formula & symmetry & case & method & remark & result \\
\hline
half-Heusler LiInSn & F$\bar{4}$3m & crystal structure from r2SCAN & LAK + Boltzmann transport with a constant relaxation time & the same calculation in r2SCAN missed its lab check on Hall coefficients for a constant mean free path; its Fermi surface is small, so slight doping could change this greatly & ordinary weak-field Hall coefficient at 295 K (negative if electron-like) -327 ×10⁻¹⁰ m³/C \\
lanthanum bismuthide (LaBi) & Fm$\bar{3}$m & crystal structure from r2SCAN & LAK + Boltzmann transport with a constant mean free path & the same calculation in r2SCAN missed its lab check; without dispersion, so weakly bound layers or chains may lie too far apart; its Fermi surface is small, so slight doping could change this greatly; the mean Hall coefficient's sign depends on the scattering that is assumed & ordinary weak-field Hall coefficient at 295 K (negative if electron-like) -35.9 ×10⁻¹⁰ m³/C \\
Ca$_{2}$MgPt$_{2}$ & Immm & structure optimized with r2SCAN, axes chosen so that c > b > a & r2SCAN + SOC + Boltzmann transport with a constant relaxation time & the same calculation in r2SCAN missed its lab check on Hall coefficients for a constant mean free path; a component's sign depends on the scattering that is assumed & ordinary weak-field Hall coefficient at 295 K (negative if electron-like) (field along a) -1.14 ×10⁻¹⁰ m³/C; ordinary weak-field Hall coefficient at 295 K (negative if electron-like) (field along b) -1.74 ×10⁻¹⁰ m³/C; ordinary weak-field Hall coefficient at 295 K (negative if electron-like) (field along c) -1.63 ×10⁻¹⁰ m³/C; ordinary weak-field Hall coefficient at 295 K (negative if electron-like) (averaged over directions) -1.50 ×10⁻¹⁰ m³/C \\
CaPd2P2 & I4/mmm & r2SCAN structure & HSE06 + Boltzmann transport with a constant relaxation time & the same calculation in r2SCAN missed its lab check on Hall coefficients for a constant mean free path; the mean Hall coefficient's sign depends on the scattering that is assumed & ordinary weak-field Hall coefficient at 295 K (negative if electron-like) (field along a) -0.736 ×10⁻¹⁰ m³/C; ordinary weak-field Hall coefficient at 295 K (negative if electron-like) (field along c) 0.535 ×10⁻¹⁰ m³/C; ordinary weak-field Hall coefficient at 295 K (negative if electron-like) (averaged over directions) -0.313 ×10⁻¹⁰ m³/C \\
L12 ZrRh$_{3}$ & Pm$\bar{3}$m & - & PBEsol + Boltzmann transport with electron-phonon scattering & the same calculation in r2SCAN missed its lab check on Hall coefficients for a constant mean free path & ordinary weak-field Hall coefficient at 295 K (negative if electron-like) 2.47 ×10⁻¹⁰ m³/C; phonon-limited Hall mobility at 295 K 22 cm²/(V s) \\
CsHg & P$\bar{1}$ & structure optimized with r2SCAN, axes chosen so that c > b > a & r2SCAN + SOC + Boltzmann transport with a constant relaxation time & the same calculation in r2SCAN missed its lab check on Hall coefficients for a constant mean free path; the mean Hall coefficient's sign depends on the scattering that is assumed & ordinary weak-field Hall coefficient at 295 K (negative if electron-like) (averaged over directions) -9.31 ×10⁻¹⁰ m³/C \\
molybdenum tetraphosphide (MoP$_{4}$) & C2/c & r²SCAN geometry, a < c < b setting & r2SCAN + SOC + Boltzmann transport with a constant mean free path & the same calculation in r2SCAN missed its lab check; its Fermi surface is small, so slight doping could change this greatly; a component's sign depends on the scattering that is assumed & ordinary weak-field Hall coefficient at 295 K (negative if electron-like) (averaged over directions) -47.4 ×10⁻¹⁰ m³/C \\
LiLaGe2 & Pnma & r2SCAN structure, axes b < a < c & r2SCAN + Boltzmann transport with a constant relaxation time & this method missed its lab check on Hall coefficients for a constant mean free path; so anisotropic that a polycrystal's value can lie far from the mean & ordinary weak-field Hall coefficient at 295 K (negative if electron-like) (field along a) -11.7 ×10⁻¹⁰ m³/C; ordinary weak-field Hall coefficient at 295 K (negative if electron-like) (field along b) -8.13 ×10⁻¹⁰ m³/C; ordinary weak-field Hall coefficient at 295 K (negative if electron-like) (field along c) 1.85 ×10⁻¹⁰ m³/C; ordinary weak-field Hall coefficient at 295 K (negative if electron-like) (averaged over directions) -6.00 ×10⁻¹⁰ m³/C \\
strontium digallide (SrGa$_{2}$) & P6/mmm & crystal structure from r2SCAN & PBEsol + Boltzmann transport with a constant relaxation time & the same calculation in r2SCAN missed its lab check on Hall coefficients for a constant mean free path; the mean Hall coefficient's sign depends on the scattering that is assumed; so anisotropic that a polycrystal's value can lie far from the mean & ordinary weak-field Hall coefficient at 295 K (negative if electron-like) (field along a) -4.41 ×10⁻¹⁰ m³/C; ordinary weak-field Hall coefficient at 295 K (negative if electron-like) (field along c) 17.0 ×10⁻¹⁰ m³/C; ordinary weak-field Hall coefficient at 295 K (negative if electron-like) (averaged over directions) 2.73 ×10⁻¹⁰ m³/C \\
SrPdAs & P6$_{3}$/mmc & crystal structure from r2SCAN & PBEsol + Boltzmann transport with a constant relaxation time & the same calculation in r2SCAN missed its lab check on Hall coefficients for a constant mean free path; so anisotropic that a polycrystal's value can lie far from the mean & ordinary weak-field Hall coefficient at 295 K (negative if electron-like) (field along a) 1.90 ×10⁻¹⁰ m³/C; ordinary weak-field Hall coefficient at 295 K (negative if electron-like) (field along c) 4.55 ×10⁻¹⁰ m³/C; ordinary weak-field Hall coefficient at 295 K (negative if electron-like) (averaged over directions) 2.79 ×10⁻¹⁰ m³/C \\
MgPd$_{2}$ & Pnma & after r2SCAN structural relaxation, unit cell with b < a < c & LAK + Boltzmann transport with a constant relaxation time & the same calculation in r2SCAN missed its lab check on Hall coefficients for a constant mean free path; so anisotropic that a polycrystal's value can lie far from the mean & ordinary weak-field Hall coefficient at 295 K (negative if electron-like) (field along a) -4.40 ×10⁻¹⁰ m³/C; ordinary weak-field Hall coefficient at 295 K (negative if electron-like) (field along b) -2.99 ×10⁻¹⁰ m³/C; ordinary weak-field Hall coefficient at 295 K (negative if electron-like) (field along c) -2.48 ×10⁻¹⁰ m³/C; ordinary weak-field Hall coefficient at 295 K (negative if electron-like) (averaged over directions) -3.29 ×10⁻¹⁰ m³/C \\
La$_{5}$Pb$_{3}$As & P6$_{3}$/mcm & crystal structure from r2SCAN & r2SCAN + Boltzmann transport with a constant mean free path & this method missed its lab check; its Fermi surface is small, so slight doping could change this greatly; the mean Hall coefficient's sign depends on the scattering that is assumed; the bands' parts of the mean Hall coefficient nearly cancel, so unequal scattering could change even its sign & ordinary weak-field Hall coefficient at 295 K (negative if electron-like) (field along a) 90.8 ×10⁻¹⁰ m³/C; ordinary weak-field Hall coefficient at 295 K (negative if electron-like) (field along c) -312 ×10⁻¹⁰ m³/C; ordinary weak-field Hall coefficient at 295 K (negative if electron-like) (averaged over directions) -43.6 ×10⁻¹⁰ m³/C \\
beta-MgAgSb & P4/nmm & r2SCAN structure & PBEsol + Boltzmann transport with a constant relaxation time & the same calculation in r2SCAN missed its lab check on Hall coefficients for a constant mean free path & ordinary weak-field Hall coefficient at 295 K (negative if electron-like) (field along a) 10.2 ×10⁻¹⁰ m³/C; ordinary weak-field Hall coefficient at 295 K (negative if electron-like) (field along c) -5.38 ×10⁻¹⁰ m³/C; ordinary weak-field Hall coefficient at 295 K (negative if electron-like) (averaged over directions) 5.02 ×10⁻¹⁰ m³/C \\
Zr$_{5}$Ni$_{4}$Al & P4/m & crystal structure from r2SCAN & LAK + Boltzmann transport with a constant relaxation time & the same calculation in r2SCAN missed its lab check on Hall coefficients for a constant mean free path & ordinary weak-field Hall coefficient at 295 K (negative if electron-like) (field along a) 2.42 ×10⁻¹⁰ m³/C; ordinary weak-field Hall coefficient at 295 K (negative if electron-like) (field along c) 2.99 ×10⁻¹⁰ m³/C; ordinary weak-field Hall coefficient at 295 K (negative if electron-like) (averaged over directions) 2.61 ×10⁻¹⁰ m³/C \\
chalcopyrite TlCuSe$_{2}$ & - & crystal structure from r2SCAN & r2SCAN + Boltzmann transport with a constant relaxation time & this method missed its lab check on Hall coefficients for a constant mean free path; its Fermi surface is small, so slight doping could change this greatly; it has a gap, or nearly one, in some functional, so may be no metal & ordinary weak-field Hall coefficient at 295 K (negative if electron-like) (field along a) -2800 ×10⁻¹⁰ m³/C; ordinary weak-field Hall coefficient at 295 K (negative if electron-like) (field along c) -3830 ×10⁻¹⁰ m³/C; ordinary weak-field Hall coefficient at 295 K (negative if electron-like) (averaged over directions) -3140 ×10⁻¹⁰ m³/C \\
HfRuSi & Ima2 & relaxed using the r2SCAN functional, c the shortest axis and b the longest & r2SCAN + SOC + Boltzmann transport with a constant relaxation time & the same calculation in r2SCAN missed its lab check on Hall coefficients for a constant mean free path; so anisotropic that a polycrystal's value can lie far from the mean & ordinary weak-field Hall coefficient at 295 K (negative if electron-like) (field along a) 7.77 ×10⁻¹⁰ m³/C; ordinary weak-field Hall coefficient at 295 K (negative if electron-like) (field along b) 4.35 ×10⁻¹⁰ m³/C; ordinary weak-field Hall coefficient at 295 K (negative if electron-like) (field along c) -3.61 ×10⁻¹⁰ m³/C; ordinary weak-field Hall coefficient at 295 K (negative if electron-like) (averaged over directions) 2.84 ×10⁻¹⁰ m³/C \\